Computed values

the reaction CH3CH2CH3* → CH3CH2CH2* + H* on Co/Si-terminated CoSi2(110) / rev-vdW-DF2 (remark: this method missed its lab check) / activation barrier relative to the adsorbed reactant 0.99 eV / apparent activation barrier, referenced to the gas-phase reactant 0.61 eV
Si<sub>3</sub>H<sub>8</sub>* → SiH<sub>3</sub>SiH<sub>2</sub>SiH<sub>2</sub>* + H* on Ni/Si-terminated NiSi(111) with 1.9 Me-amd per nm², 1.54 nm² cell, Me-amd: N,N'-dimethylacetamidinate / RPBE//rev-vdW-DF2 (remark: the layer rearranges into a higher form than its reference, and a lower one may exist; an adsorbed state may be short-lived; it may split as it lands; the search may have missed a lower arrangement of the layer; the saddle is mainly another motion than the bond's breaking; a reactant or product has no intact minimum; the reactant is unbound in this method, so this means little) / activation barrier relative to the adsorbed reactant 0.33 eV
the reaction N2H4* → 2 NH2* on Ru(0001) precovered with 2.0 CH2CHCHCH2 per nm², 1.02 nm² cell / rev-vdW-DF2 (remark: this method missed its lab check on clean surfaces' barriers) / activation barrier relative to the adsorbed reactant 0.39 eV / E<sub>a</sub>,rev (from separately adsorbed products) 2.28 eV / transition-state energy relative to that on the clean surface, both referenced to the gas phase 0.62 eV
the reaction Rh(MeCp)(chd)* → Rh(cyclo[C(CH2)CHCHCHCH])(chd)* + H* on Rh(211) precovered with 1.7 (MeCp) per nm², 1.78 nm² cell, chd: 1,3-cyclohexadiene / r2SCAN+rVV10//rev-vdW-DF2 (remark: the same calculation in rev-vdW-DF2 missed its lab check on clean surfaces' barriers; an adsorbed state may be short-lived; the layer has a lower arrangement that the search missed; the slab's lower magnetic state isn't used) / activation barrier relative to the adsorbed reactant 0.66 eV
reaction Rh(CH2CHCH2)(CO)2* → Rh(CO)2* + CH2CHCH2* on Si-terminated MnP-type RhSi(011) (axes b < a < c) precovered with 7.6 CH3 per nm², cell cross-section 1.58 nm^2 / optB88-vdW//rev-vdW-DF2 (remark: the same calculation in rev-vdW-DF2 missed its lab check on clean surfaces' barriers; the layer rearranges into a higher form than its reference, and a lower one may exist; the saddle has no imaginary mode on a rigid slab; the search may have missed a lower arrangement of the layer) / activation barrier relative to the adsorbed reactant 0.23 eV
dissociation of adsorbed CH<sub>3</sub>CH(CH<sub>3</sub>)OH into adsorbed CH<sub>3</sub>CH(CH<sub>2</sub>)OH and H on F-precovered Mo(110) (10.7 F atoms per nm²), cell cross-section 1.12 nm^2 / optB88-vdW//rev-vdW-DF2 (remark: the same calculation in rev-vdW-DF2 missed its lab check on clean surfaces' barriers; the layer has a lower arrangement that the search missed; the layer rearranges into a higher form than its reference, and a lower one may exist) / activation barrier relative to the adsorbed reactant 1.36 eV / transition-state energy relative to that on the clean surface, both referenced to the gas phase 0.06 eV
CH<sub>3</sub>OH* → CH<sub>2</sub>OH* + H* on Ir(211) at a MeCp precoverage of 1.6 nm⁻², cell cross-section 1.82 nm^2 / r2SCAN+rVV10//rev-vdW-DF2 (remark: the same calculation in rev-vdW-DF2 missed its lab check on clean surfaces' barriers) / activation barrier relative to the adsorbed reactant 0.52 eV / E<sub>a</sub>,rev (from separately adsorbed products) 1.35 eV
the reaction Al(Me-amd)I* → Al(Me-amd)* + I* on Al/Cu-terminated θ-CuAl2(101), Me-amd: N,N'-dimethylacetamidinate / rev-vdW-DF2 (remark: this method missed its lab check) / activation barrier relative to the adsorbed reactant 0.22 eV
dissociation step Al(L)Cl* → Al(L)* + Cl* (L = N,N'-dimethylacetamidinate) on the Al/Ru-terminated RuAl(110) slab, Me-amd: N,N'-dimethylacetamidinate / RPBE//rev-vdW-DF2 (remark: the top lies below the separated reactants or products) / activation barrier relative to the adsorbed reactant -0.19 eV
elementary step C<sub>2</sub>H<sub>4</sub>* → CH<sub>2</sub>CH* + H* at the Hf/N-terminated (100) surface of HfN / r2SCAN+rVV10//rev-vdW-DF2 (remark: the same calculation in rev-vdW-DF2 missed its lab check) / activation barrier relative to the adsorbed reactant 1.06 eV / apparent activation barrier, referenced to the gas-phase reactant -0.40 eV
Si<sub>2</sub>H<sub>6</sub>* → 2 SiH<sub>3</sub>* reaction on silicon-terminated Mo<sub>3</sub>Si(110) carrying a 3.7 nm⁻² N(CH<sub>3</sub>)<sub>2</sub> precoverage, cell cross-section 1.35 nm^2 / optB88-vdW//rev-vdW-DF2 (remark: the same calculation in rev-vdW-DF2 missed its lab check on clean surfaces' barriers; the layer rearranges into a higher form than its reference, and a lower one may exist; an adsorbate has partly split; an adsorbed state may be short-lived; the search may have missed a lower arrangement of the layer) / activation barrier relative to the adsorbed reactant 0.23 eV
the reaction Ti(CH3)Cl2* → TiCl2* + CH3* on Si/Ti-terminated C54-TiSi2(131) (axes a < b < c) / RPBE//rev-vdW-DF2 / activation barrier relative to the adsorbed reactant 0.45 eV